Mn-Al compound MnAl3 (I4/mmm, no. 139), point defect Pb_{Al} (site 1 of 2), substitution level 1/27; HISS; density of states within about 0.4 eV of the Fermi level 0.315 states/eV per atom; spin polarisation near the Fermi level -7.17 %; net spin moment of the cell 29.75 μB; largest spin moment on one atom 3.856 μB
Mg-Ga-Sn compound Mg5GaSn (P4/mmm, no. 123); vdW-DF2 (remark: doubtful); density of states within about 0.4 eV of the Fermi level 0.284 states/eV per atom
AmSb (americium antimonide) (R-3m, no. 166), point defect Y_{Am}, substitution level 1/14; rVV10; density of states within about 0.4 eV of the Fermi level 2.046 states/eV per atom; spin polarisation near the Fermi level 6.75 %; net spin moment of the cell 6.309 μB; largest spin moment on one atom 6.228 μB
ordered Hf0.5Ti0.5N (R-3m, no. 166); MGGAC; density of states within about 0.4 eV of the Fermi level 0.396 states/eV per atom
Hf6ZrNbN8 (hafnium zirconium niobium nitride) (C2, no. 5); OFR2; density of states within about 0.4 eV of the Fermi level 0.304 states/eV per atom
Co4NiSi5 (cobalt nickel silicide) (P4/m, no. 83), point defect V_{Co}^{×}, periodic cell with 30 atoms; DFT-PBEsol; density of states within about 0.4 eV of the Fermi level 0.484 states/eV per atom; net spin moment of the cell 0.000 μB; largest spin moment on one atom 0.000 μB
WAs2 (C2/m); r2SCAN+rVV10; density of states within about 0.4 eV of the Fermi level 0.370 states/eV per atom
Hf8NbC6 (C2/m); DFT-r2SCAN; density of states within about 0.4 eV of the Fermi level 0.446 states/eV per atom
Al1 As1 Ga1 N1 (Cm, no. 8), point defect Pb_{Ga} (next to 3 N), substitution level 1/9; DFT-PBEsol; density of states within about 0.4 eV of the Fermi level 0.149 states/eV per atom
Sc-Ru-Ag compound Sc4RuAg (P4/mmm, no. 123), point defect Os_{Ru}, substitution level 1/4; DFT-PBEsol; density of states within about 0.4 eV of the Fermi level 1.215 states/eV per atom
Ni-Au-Cu-Sn compound Ni6AuCu2Sn3 (I4/mmm, no. 139), point defect Sn_{Cu}^{×}, periodic cell with 24 atoms; DFT-PBEsol; density of states within about 0.4 eV of the Fermi level 0.523 states/eV per atom
Cu-Ga-Al compound CuGa4Al (I4/mcm, no. 140), point defect Cu_{i}^{×}, periodic cell with 24 atoms; DFT-r2SCAN; density of states within about 0.4 eV of the Fermi level 0.299 states/eV per atom
4H hexagonal Ag; DFT-PBEsol; density of states within about 0.4 eV of the Fermi level 0.270 states/eV per atom
Ti-Mo-Al compound Ti3Mo2Al (P4/mmm, no. 123); DFT-PBEsol; density of states within about 0.4 eV of the Fermi level 1.018 states/eV per atom
B2 YIn (Pm-3m), neutral In vacancy, 32-atom cell; DFT-r2SCAN; density of states within about 0.4 eV of the Fermi level 0.561 states/eV per atom
Mg4Cd2Y3Ag3 (Imm2); DFT-r2SCAN; density of states within about 0.4 eV of the Fermi level 0.439 states/eV per atom; shear modulus (Hill average) 27.75 GPa; Young's modulus (Hill average) 72.16 GPa; energy of mixing from Mg2YAg and Cd2YAg in the F-43m structure 14.43 meV/atom; Poisson's ratio (Hill average) 0.300; longitudinal speed of sound in a polycrystal 4.086 km/s
Zr-Ir-Ga compound ZrIrGa2 (Cmcm, no. 63), point defect B_{i}^{×}, periodic cell with 32 atoms; r2SCAN+SOC; density of states within about 0.4 eV of the Fermi level 0.365 states/eV per atom
half-Heusler MgNiSb (F-43m, no. 216); HSEsol; density of states within about 0.4 eV of the Fermi level 0.357 states/eV per atom
Hf-Au-In compound Hf2Au2In (P42/mnm, no. 136), point defect Sn_{In}, substitution level 1/8; DFT-r2SCAN; density of states within about 0.4 eV of the Fermi level 0.527 states/eV per atom
S2 Sn1 Te2 Zr1 (P-3m1, no. 164), point defect H_{i}^{×}, periodic cell with 24 atoms; vdW-DF2; density of states within about 0.4 eV of the Fermi level 0.506 states/eV per atom
Ti-Ir-Ga compound Ti5IrGa2 (I4/mmm, no. 139), point defect Al_{Ga}, 12.5% Al-doped; BEEF-vdW; density of states within about 0.4 eV of the Fermi level 0.885 states/eV per atom
Zr2NbSi2 (zirconium niobium silicide) (P4/mbm, no. 127); OFR2; density of states within about 0.4 eV of the Fermi level 0.497 states/eV per atom
ordered In0.5Al0.5P0.5Sb0.5 (P21/m, no. 11), point defect In_{Al}^{×}, periodic cell with 32 atoms; DFT-PBEsol; density of states within about 0.4 eV of the Fermi level 0.326 states/eV per atom
ordered Sn0.2Ge0.8 (Cm, no. 8), point defect V_{Ge}^{×} (site 8 of 8), periodic cell with 30 atoms; HSEsol; density of states within about 0.4 eV of the Fermi level 0.182 states/eV per atom
Y3Pd2Cd4 (C2/m); DFT-PBEsol; density of states within about 0.4 eV of the Fermi level 0.483 states/eV per atom
Mn4As6S3 (R3m), Si substituting for As (site 2 of 4), 1 in 12; DFT-PBEsol; density of states within about 0.4 eV of the Fermi level 0.473 states/eV per atom
rock-salt TiC, point defect Lu_{Ti}, substitution level 1/16; optB86b-vdW; density of states within about 0.4 eV of the Fermi level 0.168 states/eV per atom
Ta-Nb-Co-Mo compound Ta2NbCo2Mo4 (C2/m, no. 12); EV93; density of states within about 0.4 eV of the Fermi level 0.799 states/eV per atom; spin polarisation near the Fermi level -1.36 %; largest spin moment on one atom 1.382 μB
C1 Hf1 Sb1 Zr1 (P-3m1, no. 164), point defect V_{Hf}^{×}, periodic cell with 32 atoms; r2SCAN+SOC; density of states within about 0.4 eV of the Fermi level 0.453 states/eV per atom
Ge1 Sc2 Se1 (R-3m, no. 166), point defect B_{i}^{×}, periodic cell with 28 atoms; DFT-r2SCAN; density of states within about 0.4 eV of the Fermi level 0.235 states/eV per atom
As1 Sn2 Te1 (P-3m1, no. 164); HSE12; density of states within about 0.4 eV of the Fermi level 0.385 states/eV per atom
Mg-Rh compound Mg2Rh (I4/mcm, no. 140), point defect Li_{Mg}, substitution level 1/16; DFT-PBEsol; density of states within about 0.4 eV of the Fermi level 0.491 states/eV per atom